DFT results

Task: estimate the transition-state theory on rev-vdW-DF2//r2SCAN+rVV10 result for trichloro(cyclopentadienyl)hafnium adsorbed on a full inhibitor layer of butanethiol (bound by BuSH → C4H9* + S* + ½ H2; 2.7 per nm²) on W(110) (clean surface) (1.48 nm² slab cell, gas phase at 10 Pa) (remark: not checked against measurements; with estimated vibrations).
Answer: log10 θeq of the intact molecule at 250 °C, neglecting reactions -8.3

Task: estimate the transition-state theory on ωB97M-V//r2SCAN+rVV10 result for (ethylcyclopentadienyl)(pyrrolyl)ruthenium adsorbed on a full inhibitor layer of bis(dimethylamino)dimethylsilane (bound by SiMe2(NMe2)2 + H* → SiC4H12N* + C2H7N; 2.1 per nm²) on OH-terminated amorphous SiO2 (4.1 OH nm⁻²) (1.45 nm² slab cell, gas phase at 10 Pa) (remark: not checked against measurements; one patch of a glass that a learned potential made; the slab has a lower form; with estimated vibrations).
Answer: log10 θeq of the intact molecule at 250 °C, neglecting reactions -7.0

Task: estimate the transition-state theory on rev-vdW-DF2//r2SCAN+rVV10 result for tetrakis(dimethylamido)hafnium adsorbed on a full inhibitor layer of butanal (bound by butanal → C4H8O*; 0.9 per nm²) on NH2/NH-terminated amorphous Si3N4 (4.3 NH2/nm², 4.3 NH/nm²) (1.16 nm² slab cell, gas phase at 10 Pa) (remark: not checked against measurements; one patch of a glass that a learned potential made; the slab has a lower form; with estimated vibrations).
Answer: log10 θeq of the intact molecule at 250 °C, neglecting reactions -12.7

Task: estimate the transition-state theory on r2SCAN+rVV10 result for tricarbonyl(trimethylenemethane)ruthenium adsorbed on a full inhibitor layer of trichloro(propyl)silane (bound by Si(nPr)Cl3 → SiC3H7Cl* + 2 Cl*; 1.3 per nm²) on Ru(0001) (clean surface) (1.57 nm² slab cell, gas phase at 10 Pa) (remark: not checked against measurements; the inhibitors move aside, over an unknown barrier; with estimated vibrations).
Answer: log10 θeq of the intact molecule at 250 °C, neglecting reactions -0.5

Task: estimate the transition-state theory on rev-vdW-DF2//r2SCAN+rVV10 result for Mo(CO)6 adsorbed on a full inhibitor layer of ethanol (bound by EtOH → C2H5O* + ½ H2; 5.9 per nm²), less one molecule per cell, on bare Mo(110) (1.54 nm² cell, gas at 10 Pa) (remark: not checked against measurements; the adsorbed molecule has taken so much charge that it has all but reacted; the inhibitors move aside, over an unknown barrier; the reference layer relaxed to a lower form; with estimated vibrations).
Answer: log10 θeq of the intact molecule at 250 °C, neglecting reactions 0.0

Q: What does transition-state theory on optB88-vdW//r2SCAN+rVV10 give for trimethylaluminium adsorbed on a full inhibitor layer of acetic acid (bound by AcOH + OH* → C2H3O2* + H2O; 5.4 per nm²) on amorphous Al2O3 with 7.2 OH per nm² (1.11 nm² cell, gas at 10 Pa) (remark: not checked against measurements; one patch of a glass that a learned potential made; the reference layer relaxed to a lower form; the slab has a lower form; with estimated vibrations)?
A: The log10 θeq of the intact molecule at 250 °C, neglecting reactions is -2.3.

Q: What does transition-state theory on rev-vdW-DF2//r2SCAN+rVV10 give for (cyclopentadienyl)trimethoxohafnium adsorbed on amorphous HfO2 with 6.7 OH per nm² (1.19 nm² cell, gas at 10 Pa) (remark: not checked against measurements; one patch of a glass that a learned potential made)?
A: The log10 θeq of the intact molecule at 250 °C, neglecting reactions is -0.3.

Task: estimate the transition-state theory on rev-vdW-DF2//r2SCAN+rVV10 result for tetrakis(dimethylamido)hafnium adsorbed on a full inhibitor layer of butylamine (bound by BuNH2 → C4H10N* + ½ H2; 6.1 per nm²), less one molecule per cell, on bare Cu(111) (1.48 nm² cell, gas at 10 Pa) (remark: not checked against measurements; with estimated vibrations).
Answer: log10 θeq of the intact molecule at 250 °C, neglecting reactions -11.0